Simulation summary

At the r2SCAN+rVV10 level, a shorted capacitor of polar (Pca21) Hf0.5Zr0.5O2 (111) between Rh(111) electrodes (6 cation planes thick, ordered alloy, fcc Rh strained to fit the film, abrupt single-domain model, polarization counted from cubic fluorite, with 1/2 F added for each outermost cation at its top interface, polarized toward the top interface, at the interface that the polarization points toward) (remark: not checked against measurements; the film became distorted at an interface; the film reconstructed here) shows a number of contacts per unit area between film Hf and electrode Rh atoms of 11.0 per nm², a minimum d(Hf–Rh) across the interface (film Hf, electrode Rh) of 3.11 Å, a mean contact distance between the film's hafnium and the electrode's rhodium atoms of 3.45 Å, a number of contacts per unit area between film Zr and electrode Rh atoms of 11.0 per nm², a minimum d(Zr–Rh) across the interface (film Zr, electrode Rh) of 3.13 Å and a mean contact distance between the film's zirconium and the electrode's rhodium atoms of 3.48 Å.